Computed values

Crystal & System & Method & Remark & Result \\
\hline
slab model of the tetragonal Hf₀.₅Zr₀.₅O₂ (110) surface (P42/nmc, free-standing, 2 cation layers) & 3.6 x 3.6 x 5.2 Å reference cell for hkl, interleaved Hf and Zr planes, top and bottom surfaces each with 2 H₂O adsorbed per 26 Å² cell & r2SCAN+rVV10 & not checked against measurements & effective coordination number in cation layer 1 (counted from the surface, mean of both faces) 7.0 \\
slab model of the tetragonal ZrO₂ (100) surface (P42/nmc, free-standing, 8 cation layers) & O exchanged for NH on both surfaces at 1 per 37 Å² each, indexed to lattice parameters 3.6, 3.6 and 5.2 Å & r2SCAN+rVV10 & not checked against measurements; it may have no barrier to the lower form; only metastable & effective coordination number in cation layer 1 (counted from the surface, mean of both faces) 5.5; effective coordination number in cation layer 2 (counted from the surface, mean of both faces) 6.4; effective coordination number in cation layer 3 (counted from the surface, mean of both faces) 7.1; effective coordination number in cation layer 4 (counted from the surface, mean of both faces) 6.9 \\
a free-standing (011) film of 7 cation layers cut from non-polar orthorhombic (Pbcn) HfO2 & indexed on a 4.9 × 5.7 × 5.2 Å cell, bare & r2SCAN+rVV10 & not checked against measurements & effective coordination number in cation layer 1 (counted from the surface, mean of both faces) 4.5; effective coordination number in cation layer 2 (counted from the surface, mean of both faces) 5.6; effective coordination number in cation layer 3 (counted from the surface, mean of both faces) 5.9; effective coordination number in cation layer 4 (counted from the surface, mean of both faces) 5.8 \\